Cu2As/ZnO(0001) Schottky contact
functional: DFT (r2SCAN)
interfacial energy σ: 0.85 J/m^2

NbIr3/AlGaN2(000-1) Schottky contact
functional: DFT (r2SCAN)
interfacial energy σ: 2.10 J/m^2

Ir/N-terminated diamond(001) Schottky contact
functional: DFT (r2SCAN)
interfacial energy σ: 5.25 J/m^2

VPd3/InGaP2(001) Schottky contact
functional: DFT (r2SCAN)
interfacial energy σ: 0.01 J/m^2

NbPd3 on AlN(0001)
functional: DFT (r2SCAN)
interfacial energy σ: 1.97 J/m^2

Mg/α-Ga2O3(0001) Schottky contact
functional: DFT (r2SCAN)
interfacial energy σ: -5.17 J/m^2

TaRu/InGaAs2(001) Schottky contact
functional: DFT (r2SCAN)
interfacial energy σ: 0.63 J/m^2

CoSi on Si(111), with segregated Ba
functional: DFT (r2SCAN)
interfacial energy σ: 1.20 J/m^2

MoRh3/c-BN(001) Schottky contact
functional: DFT (r2SCAN)
interfacial energy σ: 4.53 J/m^2

Sb/GaAs(110) Schottky contact
functional: DFT (r2SCAN)
interfacial energy σ: 0.60 J/m^2

WIr/β-Ga2O3(100) Schottky contact
functional: DFT (r2SCAN)
interfacial energy σ: 2.08 J/m^2

Pd2Ga/4H-SiC(0001) Schottky contact
functional: DFT (r2SCAN)
interfacial energy σ: 1.56 J/m^2

Mo8P5 on SiGe(001)
functional: DFT (r2SCAN)
interfacial energy σ: 1.20 J/m^2

Sn/4H-SiC(000-1) Schottky contact
functional: DFT (r2SCAN)
interfacial energy σ: 1.68 J/m^2

Zr5Si3/BeTe(110) Schottky contact
functional: DFT (r2SCAN)
interfacial energy σ: 0.12 J/m^2

ScSi/CdZnTe2(001) Schottky contact
functional: DFT (r2SCAN)
interfacial energy σ: 0.14 J/m^2

CaGe/6H-SiC(0001) Schottky contact
functional: DFT (r2SCAN)
interfacial energy σ: 1.95 J/m^2

PdGa/Ge(110) Schottky contact
functional: DFT (r2SCAN)
interfacial energy σ: 0.89 J/m^2

TiGe2/CdS(10-10) Schottky contact
functional: DFT (r2SCAN)
interfacial energy σ: 1.02 J/m^2

ErAs/ZnTe(001) Schottky contact
functional: DFT (r2SCAN)
interfacial energy σ: 0.36 J/m^2

AuSn/β-Ga2O3(100) Schottky contact
functional: DFT (r2SCAN)
interfacial energy σ: 1.25 J/m^2

IrGe/InGaP2(001) Schottky contact
functional: DFT (r2SCAN)
interfacial energy σ: 0.86 J/m^2

MgB2/ZnO(10-10) Schottky contact
functional: DFT (r2SCAN)
interfacial energy σ: -2.99 J/m^2

TiSi/BP(001) Schottky contact
functional: DFT (r2SCAN)
interfacial energy σ: 1.12 J/m^2

TiH2 on 6H-SiC(0001)
functional: DFT (r2SCAN)
interfacial energy σ: 1.10 J/m^2

AuCu/AlGaN2(10-10) Schottky contact
functional: DFT (r2SCAN)
interfacial energy σ: 1.93 J/m^2

TiNi2Ga/α-Ga2O3(0001) Schottky contact
functional: DFT (r2SCAN)
interfacial energy σ: -0.47 J/m^2

ZrC/N-terminated diamond(110) Schottky contact
functional: DFT (r2SCAN)
interfacial energy σ: 6.51 J/m^2

WRh3/AlGaSb2(001) Schottky contact
functional: DFT (r2SCAN)
interfacial energy σ: 0.38 J/m^2

TaPd2/ZnO(000-1) Schottky contact
functional: DFT (r2SCAN)
interfacial energy σ: -0.27 J/m^2

NbIr3 on CdSe(000-1)
functional: DFT (r2SCAN)
interfacial energy σ: 1.62 J/m^2

CaSi/BeTe(110) Schottky contact
functional: DFT (r2SCAN)
interfacial energy σ: -1.17 J/m^2